| Compound | Space group | Case | measured | Method | Result |
|---|---|---|---|---|---|
| orthorhombic Na4Cl3Br | Immm | under -0.75% of biaxial strain in the (100) plane | - | PBE | computed max. energy gap near EF 4.751 eV; computed gap between the highest occupied and lowest unoccupied levels 4.751 eV |
| hcp Hf | P63/mmc | (10-10) face, 5.5 Å film | Hf (hcp, P63/mmc): work function = 3.6 eV (polycrystal) | PBEsol | electron work function 4.05 eV |
| tetragonal MoW2 | I4/mmm | - | - | PBEsol | a 3.145 Å; c 9.448 Å; density 16.48 g/cm^3; avg. NN distance rNN 2.724 Å; shortest interatomic distance d_min 2.724 Å |
| NiZnAl4 | I422 | Ag substituting for Zn, 1 in 4 | - | PBEsol | substitution energy 0.31 eV |